Calculated properties

## Mg2NbPt3Sb3 in #9
DFT (r2SCAN) results
r2SCAN gap without SOC: 0.51 eV

## K3TaTe2S2 in Fmm2
DFT (r2SCAN) results
r2SCAN gap without SOC: 1.93 eV